DFT results

We ran vdW-DF2 on PhSH adsorbed on bare W(110) (coverage 0.88 × 10¹⁴ cm⁻², molecular state) (remark: at best metastable, as a reacted form is lower in r2SCAN+rVV10) and found that its shortest bond from adsorbate C to surface W is 2.35 Å.